the aqueous cleavage of the Si-N bond of Si(NH2)2F-N(SiH3)2 (a cluster model of silicon nitride) by water (helped by H3PO4), 3 further explicit waters, etchant at 1 mol/L, associative path
functional: ωB97M-V/C-PCM//B3LYP-D4
remark: this method missed its lab check; ωB97M-V's Si-N barriers are far below those from measured etch rates
activation free energy at 25 °C (largest rise from the reactants or any earlier minimum): 35.7 kJ/mol
log10 of the pseudo-first-order Eyring rate constant per bond in s⁻¹ at 25 °C and 1 mol/L etchant: 6.5

tungsten disilicide (I4/mmm), random vacancies on the W sublattice, 37% of W sites, equivalent to 12.2 per 100 total lattice sites
functional: r2SCAN on PBEsol geometries
remark: many defects may have changed form on relaxing; a cell changed shape, which a film might not allow
g(EF), electronic density of states per atom at the Fermi level: 0.20 states/(eV atom)